Simulation summary

Formula; Space group; Case; Method; Remark; Result
bare Ti(0001) surface; -; ordered monolayer of the thiol C4H10S (R-SH → RS* + ½ H2, R = butyl), 4.49 molecules per nm², 1 per cell; rev-vdW-DF2; "this kind of calculation missed its lab check; r2SCAN+rVV10's magnetism here may be an artefact; such changes were mostly too negative; without spin, though the layer may be magnetic"; overlayer-induced change in work function ΔW -1.94 eV
AlNi; No. 221; O adatom on the (110) surface, unreconstructed, with the step along [1-11], on the vicinal (5 4 -1) surface with terraces 10.5 Å wide, one O per 9.9 Å of step, with O at the step, bonded to 1 Al of the terrace, 1 Ni of the step's edge and 1 Ni of the terrace; PBEsol; -; "height relative to the unrelaxed step edge 1.09 Å; lateral distance from the unrelaxed step edge (positive towards the lower terrace) -1.65 Å; d_min(O-Al) 1.76 Å"
amorphous In-Zn-O with In:Zn = 1:2; -; "O atom (bonded to 3 In and 1 Zn; to 3 In without the defect; 2.83 Å from the defect) at an O vacancy holding one H (charge -1; as H on metal; the missing O was bonded to 2 In and 2 Zn; nearest metals Zn at 1.9 Å, In at 1.9 Å, Zn at 2.4 Å, In at 2.6 Å and Zn at 3.0 Å)"; LAK on r²SCAN geometries; "such values missed their lab check; a learned potential made the glass; it may ionize in a larger cell; metals trap two of the electrons, and in HSE06 such forms are almost never as stable as charge +1; the sign means little, as η is near 1"; nuclear quadrupole coupling constant C_Q of ¹⁷O -2.28 MHz
reaction IrCp(CO)2* + O* → IrCp(CO)* + CO2* on Ir(111) precovered with 7.4 O per nm²; -; 1.61 nm² cell; harmonic transition-state theory on rev-vdW-DF2; "this method missed its lab check on clean surfaces' barriers; the barrier may be far too high, as the path may not begin at the reactant's lowest pose; may be too fast, as any rise to the separated fragments isn't counted"; "log10 of the forward reaction rate per site in s⁻¹ at unit coverages and 200 °C 1.4; log10 of the forward reaction rate per site in s⁻¹ at unit coverages and 300 °C 3.5; log10 of the forward reaction rate per site in s⁻¹ at unit coverages and 400 °C 4.9"
gas-phase product complex of the ligand metathesis Pt(acac)2 + SiH₂I₂ → Pt(acac)I + SiH₂IOC(CH₃)(CHC(CH₃)(O)); -; "singlet; acac: acetylacetonate"; PBE0-D3(BJ)//ωB97X-D3(BJ); not checked against measurements; 298 K enthalpy referenced to the isolated reactants -149.3 kJ/mol
(0001) face of beta-Si₃N₄ bearing 6.0 NH₂ and 6.0 NH species per square nanometre; -; "C atom (in a molecule with no bond to the surface; bonded to 3 H and C; one of 6 alike) of intact adsorbed SiH2(NHtBu)2, coverage 0.67 per nm²"; r²SCAN+rVV10; -; "d(C–H) 1.09 Å; C–C bond length 1.52 Å; vertical position with respect to the top non-H surface atom prior to adsorption 2.7 Å"
Bi-doped Si₃Ge (P-4m2, 0.521% of Si sites substituted, 1.9×10²⁰ cm⁻³); -; ordered alloy, periodic array of neutral dopants, site beside 2 Si and 2 Ge, at the undoped r2SCAN lattice, site symmetry mm2, no spin-orbit coupling; r2SCAN; "not checked against measurements; another form is close in energy, and other methods may prefer it; the sampled k-points may miss some valleys"; E_F − E_C (undoped host with the same number of electrons in jellium) 0.225 eV
surface reaction Si₂H₆(ads) → 2 SiH₃(ads) on Si-terminated tetragonal WSi₂(112) with 8.0 Cl per nm² coadsorbed; -; 1.24 nm² cell; RPBE//rev-vdW-DF2; "the layer has a lower arrangement that the search missed; the surface itself rearranges; may include a further rebuilding of the surface; no saddle, and the path may rise further"; highest energy on the proposed pathway, relative to the vapour-phase reactant 3.11 eV
clean rutile SnO₂(110); -; "O atom (in C2H3O2; bonded to C, and to Sn of the surface; one of 2 alike) of reacted acetic acid (split into C2H3O2 (on Sn) and H (on O)), coverage 0.78 per nm²"; HSE06 ΔSCF on r²SCAN+rVV10 geometries; "not checked against measurements; other products may be lower"; O 1s binding energy minus that of O bonded to C in gaseous AcOH 0.44 eV
Zn₃MgSe₄; No. 215; Be_Mg, an ordered alloy; r2SCAN; -; QTAIM charge of the Be atom with the defect in the 0 charge state 1.64 e
Re; No. 194; self-supporting film (orientation (0001), thickness 1.12 nm), 5 atomic layers, 300 K, current along [1-100]; r2SCAN; not checked against measurements; "ballistic electrical conductance per unit width with a rigid -0.2 eV shift of the Fermi level 16.7 G₀/nm; ballistic electrical conductance per unit width with a rigid -0.1 eV shift of the Fermi level 17.7 G₀/nm; ballistic electrical conductance per unit width with a rigid +0.1 eV shift of the Fermi level 18.2 G₀/nm; ballistic electrical conductance per unit width with a rigid +0.2 eV shift of the Fermi level 18.4 G₀/nm"
bcc W Σ9 (114)[11̄0] symmetrical tilt grain boundary containing N; -; interstitial, 2.35 solute atoms per nm²; r2SCAN; -; "closest N-W approach 2.05 Å; Bader charge of the N solute -1.55 e; change in grain boundary normal expansion with respect to the clean boundary 0.10 Å"
monoclinic HfO₂; No. 14; Ba_Hf–Ti_Hf complex, charge -3, spin 1/2, about C1 symmetry, nucleus: O with 1 Ti at 1.83 Å, 1 Hf at 2.03 Å and 1 Ba at 2.40 Å, 1.83 Å from the atom with the most spin; r²SCAN on HSE06 geometries; -; "¹⁷O C_Q 2.11 MHz; ∫(ρ↑ − ρ↓) dV over the atom's Voronoi cell -0.019 electrons"
a single Al adatom at an A step (with a square microfacet) of Zn(0001); -; -; transition-state theory on PBEsol with r²SCAN+rVV10's prefactor; "the same calculation in r2SCAN+rVV10 missed its lab check on barriers; the adatom is metastable, as it's lower once it enters or rearranges the surface; only a scale, as the barrier is under 3 kT"; "k_terrace per path for hopping (T = 25 °C) 9.9e+11 s⁻¹; k_terrace per path for hopping (T = 100 °C) 1.2e+12 s⁻¹; k_terrace per path for hopping (T = 250 °C) 1.5e+12 s⁻¹; k_terrace per path for hopping (T = 400 °C) 1.7e+12 s⁻¹"
antipolar Pbca phase of ZrO₂ with Sc substituted on 12.5% of the cation sites and 3.12% of the O sites vacant for charge compensation; -; clamped to the polar phase's (001) plane at -2% biaxial strain, in its own lowest orientation, one quasi-random Zr28Sc4O62 cell; r²SCAN+rVV10; -; "effective coordination number around Sc 6.4; mean bond length at Sc sites 2.136 Å; effective coordination number around Zr 6.6; mean bond length at Zr sites 2.136 Å; effective coordination number around O 3.4; mean bond length at O sites 2.136 Å"
amorphous InGaZnO4 with 6.9 OH per nm²; -; "band of the bend of OH bonded to Ga and In (mixed with the bend of OH bonded to two Zn; the 3rd highest in wavenumber of 4 such; one mode per cell) at the reacting site before the step O-H* + MoO2Cl2 → O-MoO2Cl* + HCl, 1.2 nm² cell"; r²SCAN+rVV10; "not checked against measurements; one small patch, and a learned potential made the glass"; infrared intensity per cell for polarization perpendicular to the surface 2.0 km/mol
amorphous In-Ga-O with In:Ga = 1:2; -; O atom (bonded to 1 In and 2 Ga at 1.82 to 2.14 Å), defect-free, quenched sample 6; r²SCAN with semicore states; "such values missed their lab check; a learned potential made the glass"; nuclear quadrupole coupling constant C_Q of ¹⁷O 4.29 MHz
bare anatase TiO2(101); -; Cl atom (bonded to Al, and to Ti of the surface) of intact adsorbed AlMe2Cl, coverage 0.86 per nm²; r²SCAN ΔSCF on r²SCAN+rVV10 geometries; not checked against measurements; "Cl 2p3/2 BE shift from gas-phase Al(CH3)2Cl Cl bonded to Al -1.35 eV; initial-state part of the Cl 2p3/2 shift (relative to Cl bonded to Al in gaseous AlMe2Cl) 0.28 eV; final-state (screening) part of the Cl 2p3/2 shift (relative to Cl bonded to Al in gaseous AlMe2Cl) -1.63 eV"
exchange reaction WHBr₄(g) + SiH₄(g) → WH₂Br₃(g) + SiH₃Br(g); -; -; transition-state theory with Eckart tunneling on r²SCAN-D4//ωB97X-D3(BJ) (ωB97X-V for some structures); "not checked against measurements; strong spin-orbit coupling is left out"; "decadic logarithm of the reaction rate constant in cm³ per molecule per second at 100 °C in the high-pressure limit -21.1; decadic logarithm of the reaction rate constant in cm³ per molecule per second at 200 °C in the high-pressure limit -19.5; decadic logarithm of the reaction rate constant in cm³ per molecule per second at 300 °C in the high-pressure limit -18.4; decadic logarithm of the reaction rate constant in cm³ per molecule per second at 400 °C in the high-pressure limit -17.6"
amorphous 1:3:6 indium-gallium-zinc oxide; -; O atom (bonded to 1 In and 4 Zn at 1.96 to 2.60 Å), defect-free, quenched sample 5; r²SCAN with semicore states; "such values missed their lab check; a learned potential made the glass"; nuclear quadrupole coupling constant C_Q of ¹⁷O 1.34 MHz
nitrogen substituting for oxygen near the interface of amorphous Al₂O₃ on amorphous InGaZnO₄; -; 2.6 Å into the amorphous Al2O3 from interface 2, at a site bonded to 2 Al; HSE06; "one site in one model; its depth differs with its charge; this method missed its lab check"; U_eff = E(q+1) + E(q−1) − 2E(q) at q = 0 0.72 eV
Ti₃SiC₂; No. 194; interstitial Sn (Snᵢ) diffusion; r2SCAN; -; "net Bader charge of the Sn atom in the transition state -0.54 e; magnetic moment of Sn at the transition state 0 μB; transition-state relaxation volume 19.9 Å^3; minimum Sn-Ti distance at the transition state 2.59 Å; minimum Sn-Si distance at the transition state 2.64 Å; minimum Sn-C distance at the transition state 3.24 Å"
4H-SiC; -; Ga_Si–Sc_Si complex, in its lowest form at each charge; HSE06; "the pair may not be bound; its two charges lie on unlike sites or axes; not checked against measurements"; "thermodynamic transition level ε(-1/-2) relative to the valence band maximum at a hydrostatic volumetric strain of -1.5% 1.268 eV; thermodynamic transition level ε(-1/-2) relative to the valence band maximum at a hydrostatic volumetric strain of +1.5% 1.217 eV; defect level E(-1/-2) − E_v, (001) biaxial strain of -2% 1.195 eV; defect level E(-1/-2) − E_v, (001) biaxial strain of +2% 1.123 eV; defect level E(-1/-2) − E_v in the most stable orientation, uniaxially stressed along [100] to -1% strain 1.185 eV; defect level E(-1/-2) − E_v in the most stable orientation, uniaxially stressed along [100] to +1% strain 1.203 eV"
elementary step Si₂H₆* → SiH₃SiH₂* + H* on F-covered Mo(321) with 10.8 preadsorbed F atoms per nm²; -; 1.11 nm² cell; harmonic transition-state theory on r²SCAN+rVV10//rev-vdW-DF2; "the same calculation in rev-vdW-DF2 missed its lab check on clean surfaces' barriers; the saddle is mainly another motion than the bond's breaking"; base-10 logarithm of the reaction probability per incident gas molecule at 300 °C, if not blocked by the layer 0.0
Ge₄SeS₃; No. 2; In_Ge, an ordered alloy, on the 2i site with 3 S neighbours at a mean 2.44 Å; r²SCAN+rVV10 with HSE06 band edges; "such peaks were too low in GaN; this method missed its lab check on levels"; vertical emission energy for radiative electron capture by the 0 state 0.78 eV
AlH(CH₃)₂* → AlH(CH₃)* + CH₃* on the (110) face of RhAl, Al/Rh-terminated, with 11.9 F nm⁻² preadsorbed; -; 1.01 nm² cell; harmonic transition-state theory on RPBE//rev-vdW-DF2; "the layer has a lower arrangement that the search missed; the surface itself rearranges; may include a further rebuilding of the surface; may be too fast, as any rise to the separated fragments isn't counted"; base-10 logarithm of the reaction probability per incident gas molecule at 300 °C, if not blocked by the layer 0.0
zircon (ZrSiO₄); -; La_Zr–N_O complex, charge +1, spin 1/2, about C1 symmetry, nucleus: Zr with 8 O at 2.08 to 2.33 Å, 4.25 Å from the atom with the most spin; DD-PBE0 on HSE06 geometries; a lower, rearranged state exists; "⁹¹Zr quadrupole coupling constant C_Q -31.0 MHz; ∫(ρ↑ − ρ↓) dV over the atom's Voronoi cell 0.005 electrons"
Ru diffusion along the Cu(111)/Ti(0001) coincidence interface; -; matched at 4:3 surface cells, rotated by 30°, Ti strained by -0.6% and -0.6%; r2SCAN; "this method missed its lab check; an idealized interface; metastable, as the host can rebuild around the defect; the defect probably lies lower away from the interface"; ΔE_seg (reference: most stable solute site in bulk Cu, negative = segregation favored) -1.17 eV
AlTi₂N; No. 194; Sn diffusion by exchange with a vacancy, on Al's site, paired with a vacancy of Al; r2SCAN; this method missed its lab check; diffusion activation energy at constant vacancy concentration 0.49 eV
InAl3As4; P-43m; Re on In's site, an ordered alloy, with the pure elements as reservoirs; HSE06; "a hybrid suits this metal reservoir poorly; not checked against measurements"; "defect formation energy at mid-gap 3.36 eV; q minimizing the formation energy E_f(q) at E_F = E_g/2 above the VBM 0.00 e; formation energy in the +2 charge state with the Fermi level at the valence band maximum 2.50 eV; formation energy in the +1 charge state with the Fermi level at the valence band maximum 2.67 eV; formation energy in the 0 charge state with the Fermi level at the valence band maximum 3.36 eV; formation energy in the -1 charge state with the Fermi level at the valence band maximum 5.13 eV"
ZrHfO₄; No. 7; Y_Zr–V_O complex, an ordered alloy, in its lowest form at each charge; r2SCAN; not checked against measurements; Ω_rel at q = 0 3.7 Å^3
gas-phase oxygen transfer WCp2 + N2O → WOCp2 + N2; -; -; transition-state theory with Eckart tunneling on PBE0-D3(BJ)//ωB97X-D3(BJ); "the same calculation in ωB97M-V missed its lab check on rates; spin-contaminated; needs a change of spin, so may be far slower; strong spin-orbit coupling is left out; a far lower saddle may exist"; "singlet-channel log₁₀[k_∞(100 °C)/(cm³ molecule⁻¹ s⁻¹)] -20.6; singlet-channel log₁₀[k_∞(200 °C)/(cm³ molecule⁻¹ s⁻¹)] -19.1; singlet-channel log₁₀[k_∞(300 °C)/(cm³ molecule⁻¹ s⁻¹)] -18.1; singlet-channel log₁₀[k_∞(400 °C)/(cm³ molecule⁻¹ s⁻¹)] -17.4"